Calculated properties

alpha-Al2O3 (R-3c), Ru on Al's site, charge +1, spin 1, about C1 symmetry, nucleus: O with 3 Al at 1.85 to 2.00 Å and 1 Ru at 1.96 Å, 1.96 Å from the atom with the most spin; r2SCAN on HSE06 geometries; CQ(¹⁷O): -3.58 MHz; spin-up minus spin-down electron count in the atom's Voronoi cell: 0.072 electrons
monoclinic hafnium dioxide (P21/c, No. 14), Ta_Hf–S_O center, charge 0, spin 1/2, on the O site with 3 Hf at a mean 2.08 Å, about C1 symmetry, nucleus: O with 1 Ta at 2.11 Å and 3 Hf at 2.15 to 2.24 Å, 2.11 Å from the atom with the most spin; r2SCAN on HSE06 geometries; CQ(¹⁷O): 1.00 MHz; spin-up minus spin-down electron count in the atom's Voronoi cell: 0.027 electrons
ordered Hf0.5Zr0.5O2 (Pc, No. 7), v_O–Si_Hf center, polar orthorhombic phase, Hf and Zr in alternate (001) planes, charge -1, spin 1/2, on the O site with 2 Hf and 1 Zr at a mean 2.11 Å, about C1 symmetry, nucleus: O with 1 Si at 1.73 Å, 1 Hf at 2.09 Å and 1 Zr at 2.28 Å, 1.73 Å from the atom with the most spin; PBEsol on HSE06 geometries (remark: the sign means little, as η is near 1); CQ(¹⁷O): -2.68 MHz
monoclinic zirconium oxide, point defect Nb_Zr, charge 0, spin 1/2, about C1 symmetry, nucleus: O with 1 Nb at 2.13 Å and 3 Zr at 2.16 to 2.27 Å, 2.13 Å from the atom with the most spin; r2SCAN on HSE06 geometries (remark: the sign means little, as η is near 1); CQ(¹⁷O): 1.13 MHz